Calculated properties

r2SCAN+rVV10 predicts that Pb(111) in contact with PbWO4(101) (scheelite structure) (remark: this method failed a lab check: a work of adhesion's change between two substrates) has an interfacial work of separation of 0.35 J/m², a metal–substrate work of adhesion W_a (not exceeding 2σ_metal) of 0.35 J/m² and a contact angle of 105 degrees.
r2SCAN+rVV10 gives Na(110) on Pd2Si(10−11) (Fe2P structure) an interfacial work of separation of 1.53 J/m², a metal–substrate work of adhesion W_a (not exceeding 2σ_metal) of 0.53 J/m², a contact angle of 0 degrees and an interfacial spacing d of 1.64 Å.
r2SCAN+rVV10 predicts that I4/mmm In(101) on Pn-3m Cu2O(111) (remark: this method failed a lab check: work of separation) has an interfacial work of separation of 1.28 J/m².
r2SCAN+rVV10 gives WC(11-20) grown on In(101) an interfacial work of separation of 2.50 J/m², a shortest nearest-neighbor distance across the interface of 2.31 Å and a work function difference (WC minus In) of 0.80 eV.
r2SCAN+rVV10 gives P63/mmc MoTe2(0001) on Fdd2 PtF4(010) an interfacial work of separation of 0.62 J/m², a shortest nearest-neighbor distance across the interface of 2.76 Å and an interface dipole barrier of -4.54 eV.
r2SCAN+rVV10 predicts that TaIr3(100) grown on Ba2ZrO4(001) (remark: this method failed a lab check: work of separation) has an interfacial work of separation of 1.56 J/m².
r2SCAN+rVV10 predicts that tetragonal GeO2(100) grown on Ca2Al2O5(010) has an interfacial work of separation of 2.08 J/m², a shortest nearest-neighbor distance across the interface of 1.77 Å and an interface dipole barrier of 0.52 eV.
r2SCAN+rVV10 predicts that I41/amd Sn(110) on I-4 Ni3P(110) has an interfacial work of separation of 2.06 J/m², a shortest nearest-neighbor distance across the interface of 2.50 Å and a work function difference (Sn minus Ni3P) of -0.33 eV.
r2SCAN+rVV10 predicts that P21/m Ir4Si5(001) on Fm-3m Pb(111) has an interfacial work of separation of 1.95 J/m², a shortest nearest-neighbor distance across the interface of 3.00 Å and a work function difference (Ir4Si5 minus Pb) of 1.03 eV.
r2SCAN+rVV10 gives Y3Ge4(001) grown on MgO2H2(0001) (remark: this method failed a lab check: work of separation) an interfacial work of separation of 0.76 J/m².
r2SCAN+rVV10 gives TaON(100) grown on Cd2GeAs4(001) an interfacial work of separation of 0.65 J/m², a shortest nearest-neighbor distance across the interface of 2.32 Å and an interface dipole barrier of 0.57 eV.
r2SCAN+rVV10 predicts that Sr2TiO4(001) grown on SrCuAs(10-10) has an interfacial work of separation of 0.73 J/m², a shortest nearest-neighbor distance across the interface of 1.97 Å and an interface dipole barrier of -1.69 eV.
r2SCAN+rVV10 predicts that Cmcm NaAlF4(010) on P21/c TaON(100) has an interfacial work of separation of 0.49 J/m², a shortest nearest-neighbor distance across the interface of 2.31 Å and an interface dipole barrier of -0.11 eV.
r2SCAN+rVV10 gives P6/mmm YGa2(11-20) on Cmcm ZrTe5(010) an interfacial work of separation of 0.76 J/m², a shortest nearest-neighbor distance across the interface of 2.67 Å and a work function difference (YGa2 minus ZrTe5) of -0.31 eV.
r2SCAN+rVV10 gives P63/mmc MoSe2(0001) on I-42m Cu2HgSiTe4(110) an interfacial work of separation of 0.23 J/m², a shortest nearest-neighbor distance across the interface of 2.45 Å and an interface dipole barrier of -0.45 eV.
r2SCAN+rVV10 predicts that CoPt(100) grown on Dy2O3(110) (remark: this method failed a lab check: work of separation) has an interfacial work of separation of 1.97 J/m².
r2SCAN+rVV10 predicts that LaYO3(100) grown on TiPtGe(110) has an interfacial work of separation of 2.49 J/m², a shortest nearest-neighbor distance across the interface of 1.84 Å and an interface dipole barrier of -1.37 eV.
r2SCAN+rVV10 gives P-4m2 InGaAs2(112) [zincblende (110)] on Pm-3m Ca3SnO(110) an interfacial work of separation of 1.05 J/m², a shortest nearest-neighbor distance across the interface of 2.66 Å and an interface dipole barrier of 2.37 eV.
r2SCAN+rVV10 predicts that C2/m Al2O3(100) on Pbca PdSe2(001) has an interfacial work of separation of 0.45 J/m², a shortest nearest-neighbor distance across the interface of 2.85 Å and an interface dipole barrier of 0.17 eV.
r2SCAN+rVV10 predicts that Bi(0001) grown on HfC(100) has an interfacial work of separation of 0.63 J/m², a shortest nearest-neighbor distance across the interface of 2.54 Å and a work function difference (Bi minus HfC) of -0.07 eV.
r2SCAN+rVV10 gives Ti9Se2(010) grown on BaPd(010) an interfacial work of separation of 1.32 J/m², a shortest nearest-neighbor distance across the interface of 2.51 Å and a work function difference (Ti9Se2 minus BaPd) of 1.86 eV.
r2SCAN+rVV10 gives Pm-3m RbCaF3(110) on R3m BaTiO3(11-20) an interfacial work of separation of 1.14 J/m², a shortest nearest-neighbor distance across the interface of 2.02 Å and an interface dipole barrier of -0.65 eV.
r2SCAN+rVV10 predicts that CdSiAs2(110) grown on AgInS2(110) has an interfacial work of separation of 1.35 J/m², a distance between the closest film and substrate atoms of 2.19 Å and an interface dipole potential step of -0.28 eV.
r2SCAN+rVV10 gives cubic SrZrO3(110) grown on InP(110) an interfacial work of separation of 1.34 J/m², a shortest nearest-neighbor distance across the interface of 2.13 Å and an interface dipole barrier of -1.46 eV.